Calculated properties

Ba2Ag3In4Ga (P-4m2)
functional: r2SCAN meta-GGA
σ_abs/V for a small spherical nanoparticle in water at λ = 400–700 nm: 23 μm²/μm³
σ_abs/V for a small spherical nanoparticle in water at λ = 700–1350 nm: 5.3 μm²/μm³

triclinic CsFeHfS3 (cesium iron hafnium sulfide) (P-1)
functional: r²SCAN shifted to the HSE06 gap
n(589 nm) at 27° from the b axis: 2.40
n (λ = 589 nm, E at 59° to c): 2.89
refractive index at 589 nm in a direction 29° from the a axis: 3.28

rhombohedral BaAl3Br12 (barium aluminum bromide) (R3c)
functional: r²SCAN+rVV10
spontaneous magnetization: 0.018 T
spin polarization at E_F: -85 %

hexagonal Na2AgAuTe2 (sodium silver gold telluride) (P-6m2)
functional: HSE06 hybrid DFT
computed VBM–CBM gap: 0.00 eV

monoclinic La2WO6 (lanthanum tungsten oxide) (P21/c)
functional: r2SCAN meta-GGA
elastic constant C44: 50.6 GPa
elastic constant C55: 33.5 GPa
elastic constant C66: 45.6 GPa
elastic constant C15: -5.6 GPa
elastic constant C25: -3.8 GPa
elastic constant C35: -0.8 GPa

MgAu8Ge2 (C2/m)
functional: r2SCAN meta-GGA
L* value: 88
redness (a*): 0.00
CIELAB b*: 5
C* (CIELAB color): 5

Ru2AlGe (P4/mmm)
functional: r2SCAN meta-GGA
real part of the dielectric function at 633 nm: 7.5
dielectric loss factor ε″ at 633 nm wavelength: 7.0

monoclinic Na5Co2O5 (sodium cobalt oxide) (C2/c)
functional: r²SCAN+U
average net Bader charge per Na atom: 0.86 e
average net Bader charge per Co atom: 1.24 e
average net Bader charge per O atom: -1.36 e